Computed values

Formula; Case; Theory; Remark; Result
a-InGaZnO4 (low density, 5.24 g/cc); "O atom (neighbours Ga at 1.84 Å (which has 3 O), Ga at 1.85 Å (4 O), Zn at 2.13 Å (4 O); 3.32 Å from the defect) at an O vacancy (charge +1; the missing O was bonded to 2 Ga and 1 Zn; nearest metals Ga at 1.8 Å, Zn at 2.1 Å, Ga at 2.7 Å, Zn at 3.1 Å and Zn at 3.6 Å)"; LAK on r²SCAN geometries; "not checked against measurements; a learned potential made the glass; this form is never the stable one in HSE06"; "oxygen-17 isotropic hyperfine coupling (HFC) -46.0 MHz; principal ¹⁷O HFCC (smallest in magnitude) -35.3 MHz; ¹⁷O hyperfine principal value (intermediate in magnitude) -35.6 MHz; principal value of A(¹⁷O) with the largest magnitude -67.2 MHz"
a-SiO2 slab with 4.1 surface OH per nm²; "reaction [C2H3O2]* + Ru(cymene)(chd) → [C2H3O2]Ru(cymene)* + chd (Ru(cymene)(chd) = (1,3-cyclohexadiene)(p-cymene)ruthenium) at a full inhibitor layer of acetic acid (bound by AcOH + OH* → C2H3O2* + H2O; 3.4 per nm²), less one molecule per cell,, 1.45 nm² supercell"; rev-vdW-DF2//r²SCAN+rVV10; "not checked against measurements; from a constrained structure, not a true saddle; one patch of a glass that a learned potential made; the slab has a lower form; the true top may be higher"; "transition-state energy relative to the separated reactants 2.22 eV; E_a from the adsorbed state 3.06 eV"